[RPBE] cubic cadmium selenide CdSe in F-43m, [110] tensile deformation with full transverse and shear relaxation: true stress at 30% tensile strain = 5.54 GPa, true stress at 32.5% tensile strain = 5.41 GPa
[LAK on r2SCAN geometries] indium gallium oxide (amorphous, 1 In per 2 Ga), In atom (bonded to 6 O; 3.59 Å from the defect) at an O vacancy holding one H (charge +1; as H on metal; the missing O was bonded to 1 In and 2 Ga; nearest metals Ga at 1.8 Å, Ga at 1.9 Å, In at 2.1 Å, Ga at 3.0 Å and Ga at 3.3 Å) (remark: such values missed their lab check, which had only other elements; a learned potential made the glass): ¹¹⁵In quadrupole coupling C_Q (eQV_zz/h) = -219 MHz